Simulation summary

formula  symmetry  theory  hole conductivity effective mass (directional harmonic mean) [mₑ]
trigonal ordered In$_{0.75}$Ga$_{0.125}$Al$_{0.125}$N  P3m1  DFT-LDA  0.190